First-principles data

compound & symmetry & case & functional & remark & work function [eV] \\
\hline
SrRhZn & - & (100) film, about 9 Å thick (on the ordered crystal's own axes), with Cu for the outermost Rh & DFT (PBEsol) & - & 3.12 \\
Ir3Ga2Al & P4/mmm & (101) surface, 8.6 Å film & DFT (PBEsol) & - & 4.38 \\
tetragonal CaSc$_4$Zn$_5$(101) slab & No. 123 & slab thickness = 9.9 Å & HISS & - & 3.51 \\
hexagonal YPd$_2$Sn(10$\bar{1}$0) slab & No. 194 & slab thickness = 11.8 Å & HISS & - & 3.53 \\
monoclinic Pt$_4$Ag(110) slab & No. 12 & slab thickness = 7.8 Å & TM & - & 5.21 \\
orthorhombic Ag$_2$SbS$_3$(010) slab & No. 44 & slab thickness = 11.8 Å & MGGAC & doubtful & 5.58 \\
monoclinic LiAuP$_2$(010) slab & No. 12 & slab thickness = 8.0 Å & TM & - & 4.80 \\
hexagonal Pd$_6$Sb$_2$P(10$\bar{1}$0) slab & No. 189 & slab thickness = 12.0 Å & HSEsol & - & 4.75 \\
LiTaIrAl & F-43m & (110) surface, 10.8 Å film & EV93 & - & 3.36 \\
tetragonal YbPb(101) slab & No. 123 & slab thickness = 13.8 Å & HSE06 hybrid DFT & - & 3.49 \\
Nb2IrAl3 & P63/mmc & (10-10) surface, 4.5 Å film & MS0 & - & 3.76 \\
rhombohedral Pd$_3$S$_2$(10$\bar{1}$1) slab & No. 155 & slab thickness = 17.5 Å & optB88-vdW & - & 4.94 \\
tetragonal Nb$_5$Cr$_4$Al(101) slab & No. 123 & slab thickness = 12.2 Å & HSE06 hybrid DFT & - & 3.99 \\
NbRh2Al3 & P4/mmm & (110) surface, 8.3 Å film & HSE06 hybrid DFT & - & 4.44 \\
trigonal Zr$_3$MoAl$_2$N$_2$(11$\bar{2}$0) slab & No. 156 & slab thickness = 7.9 Å & r²SCAN+D3(BJ)-ATM & - & 3.17 \\
Nb$_2$RuTe$_4$ & - & (110) surface slab, ≈11-Å-thick layer with the outermost Te substituted by S, indices in the ordered crystal's lattice basis & DFT (PBEsol) & - & 4.71 \\
Ba3Al2GeSi & - & (100) film, about 11 Å thick (on the ordered crystal's own axes), with Zn for the outermost Al & DFT (PBEsol) & - & 2.73 \\
Sc3Ga & - & (10-10) film, about 11 Å thick, with Ti for the outermost Sc & HSE12s & doubtful & 3.37 \\
InAsS$_3$ & - & Si replacing As in a sheet, 1 in every 4 substituted & HSE06 hybrid DFT & doubtful & 5.20 \\
Al & - & (0001) film, about 14 Å thick & DFT-LDA & - & 4.21 \\
hexagonal La$_2$Cu$_6$P$_3$(10$\bar{1}$0) slab & No. 189 & slab thickness = 6.2 Å & DFT-LDA & - & 3.12 \\
monoclinic Ag$_2$Cu$_3$Al(001) slab & No. 10 & slab thickness = 13.1 Å & DFT (PBEsol) & - & 4.83 \\
monoclinic ZrMoTe$_4$ & No. 8 & 2D form, 2-layer-thick film & rev-vdW-DF2 & - & 5.20 \\
RuNi8 & I4/mmm & (100) surface, 11.2 Å film & HSE06 hybrid DFT & doubtful: the cells may be in different spin or electronic states, so their differences needn't come from the stated change & 4.19 \\